In$_2$GaAs$_2$Sb [Cm], +1.6% biaxial strain in the (100) plane by DFT-r2SCAN → a 14.27 angstrom, cell parameter along the b axis 4.381 angstrom, unit cell dimension c 6.215 angstrom, density ρ 5.410 g/cm3, ⟨d$_{NN}$⟩ 2.581 angstrom, d$_{min}$(As–first shell) 2.467 angstrom
thallium yttrium sulfide TlYS$_2$ [R$\bar{3}$m] by DFT-r2SCAN → average volume per atom 26 Å³/atom
MgSiN$_2$ (magnesium silicon nitride) [P3m1] by PET-OMat-S (machine-learned potential) → average volume per atom 11 Å³/atom
gallium aluminum oxide GaAlO$_3$ [R3c] by revPBE+D3 → min. optical phonon freq. at Γ (imag. as negative) 183.5 cm-1
Lu$_3$CuS$_3$Te$_2$ [P$\bar{6}$2m] by DFT (LDA) (remark: doubtful) → average electron effective mass 0.92 m_e
lanthanum nickel zinc oxide La$_2$NiZnO$_6$ [R$\bar{3}$], -1.5% uniaxial strain along [0001] by DFT-PBEsol (remark: doubtful) → relative permittivity ε$_r$ (electronic contribution, averaged over directions) 10.11, directionally averaged long-wavelength refractive index 3.179
rhombohedral perovskite lanthanum aluminium oxide, +3% biaxial strain in the (11-20) plane by DFT (LDA) → out-of-plane strain ε$_⊥$ for the (11$\bar{2}$0) orientation -1.835 %
indium chromium oxide InCrO$_3$ [R3c] by DFT-PBE → average volume per atom 11 Å³/atom
Na$_2$TeO$_3$ (sodium tellurate(IV)) [Pma2] by DFT-PBE (remark: doubtful: it includes the strain energy of another functional's geometry) → ΔE$_f$ -1.3 eV atom⁻¹; vs expt.: Na2TeO3 (P21/c): formation enthalpy -1003 kJ/mol, or -1.733 eV/atom
ordered Sn$_{0.5}$Si$_{0.5}$C [P6$_3$mc] by SCAN → reciprocal of the direction-averaged inverse hole effective mass 0.462 m_e
strontium titanium tin oxide Sr$_2$TiSnO$_6$ [P4/mmm] by DFT-r2SCAN (remark: doubtful: it includes the strain energy of another functional's geometry) → ΔE$_f$ -3.0 eV atom⁻¹
tungsten vanadium selenide W$_3$VSe$_8$ [P3m1] by PBE+D3(BJ) → density ρ 8.635 g/cm3, ⟨d$_{NN}$⟩ 2.521 angstrom, a 3.291 angstrom, unit cell dimension c 25.31 angstrom, mean bond length between the W site and its 6 nearest neighbours 2.536 angstrom
MgZr2N3I [P4/mmm] by DFT-PBEsol → a 3.168 angstrom, unit cell dimension c 10.58 angstrom, density ρ 5.875 g/cm3, ⟨d$_{NN}$⟩ 2.299 angstrom
MnSbO$_3$ [C2/c], spins ferromagnetic by DFT-PBE → ΔE$_f$ -1.4 eV atom⁻¹
ordered Ta$_{0.5}$Nb$_{0.5}$P [Imm2], +1% uniaxial strain along [010] by DFT-PBEsol → longest P–X distance (X = first-shell neighbor) 2.528 angstrom, average strain perpendicular to the loading direction -0.320 %
Au2Pb [Fd-3m] by DFT-PBEsol → a 7.979 angstrom, density ρ 15.72 g/cm3, ⟨d$_{NN}$⟩ 2.983 angstrom; vs expt.: a = 7.91 Å (C15 (Cu2Mg type))